## reaction Ru(CH2CHCHCH2)(PhEt)* + O* → Ru(CH2CHCCH2)(PhEt)* + OH* on Ru(10-15) precovered with 5.9 O per nm², 1.69 nm² cell, PhEt: ethylbenzene
harmonic transition-state theory on RPBE//rev-vdW-DF2 results
remark: the layer rearranges into a higher form than its reference, and a lower one may exist; the search may have missed a lower arrangement of the layer; may be too fast, as any rise to the separated fragments isn't counted
log10 of the forward rate constant in s⁻¹ (200 °C, per site at unit coverages): -5.7
log10 of the forward rate constant in s⁻¹ (300 °C, per site at unit coverages): -2.4
log10 of the forward rate constant in s⁻¹ (400 °C, per site at unit coverages): -0.1

## N<sub>2</sub>H<sub>4</sub>* dissociation to NH<sub>2</sub>NH* and H* on Rh(111) with 1.9 preadsorbed methylcyclopentadienyl groups per nm², 1.57 nm² cell
harmonic transition-state theory on RPBE//rev-vdW-DF2 results
log10 of the forward rate constant in s⁻¹ (200 °C): 3.1
log10 of the forward rate constant in s⁻¹ (300 °C): 4.7
log10 of the forward rate constant in s⁻¹ (400 °C): 5.7
log10 of the backward rate constant in s⁻¹ (300 °C, per site at unit coverages): 4.6

## surface step HCOOH* + F* → HCOO* + HF* on an Mo(321) slab carrying 10.8 preadsorbed F atoms per nm², 1.11 nm² cell
harmonic transition-state theory on r2SCAN+rVV10//rev-vdW-DF2 results
remark: the same calculation in rev-vdW-DF2 missed its lab check on clean surfaces' barriers
log10 of the forward rate constant in s⁻¹ (200 °C, per site at unit coverages): 5.7
log10 of the forward rate constant in s⁻¹ (300 °C, per site at unit coverages): 6.8
log10 of the forward rate constant in s⁻¹ (400 °C, per site at unit coverages): 7.5
log10 of the backward rate constant in s⁻¹ (300 °C, per site at unit coverages): 7.4

## elementary step AlH<sub>3</sub>(N(CH<sub>3</sub>)<sub>3</sub>)(ads) → AlH<sub>2</sub>(N(CH<sub>3</sub>)<sub>3</sub>)(ads) + H(ads) on Ir(111) bearing a Cl precoverage of 6.8 nm⁻², 1.03 nm² cell
harmonic transition-state theory on r2SCAN+rVV10//rev-vdW-DF2 results
remark: the same calculation in rev-vdW-DF2 missed its lab check on clean surfaces' barriers; an adsorbed state may be short-lived; it may split as it lands; the saddle has no imaginary mode on a rigid slab; may be too fast, as any rise to the separated fragments isn't counted
log10 of the forward rate constant in s⁻¹ (200 °C): 9.8
log10 of the forward rate constant in s⁻¹ (300 °C): 10.3
log10 of the forward rate constant in s⁻¹ (400 °C): 10.6